Computed values

Task: estimate the TASK result for interstitial H near the interface of amorphous HfO2 on amorphous InGaZn4O7 (3.4 Å into the amorphous InGaZn4O7 from interface 1, bonded to 1 O at charge +1, bonded to 2 Zn at charge -1) (remark: one site in one model; a metastable level in HSE06; the glass itself may hold the carrier; a charge may be bound only by the small cell; the same calculation in HSE06 missed its lab check).
Answer: thermodynamic charge-state transition energy (0/-1) measured from the valence band top of amorphous InGaZn₄O₇ 0.42 eV